Calculations on Mg3La2YZn6In3 [F222] with DFT-r2SCAN yield a formation energy of -0.40 eV/atom.
With DFT-r2SCAN, we obtain for Ti7Mn2 [C2/m, No. 12] a formation energy of -0.07 eV/atom.
With MACE-MPA-0 (machine-learned potential), we obtain for Cr2Cu2SbS6 [C2/m, No. 12] a formation energy of -0.40 eV/atom.
Calculations on ordered LiYI2.5Br1.5 [Cm, No. 8] with r²SCAN+D3(BJ) yield a formation energy of -1.95 eV/atom.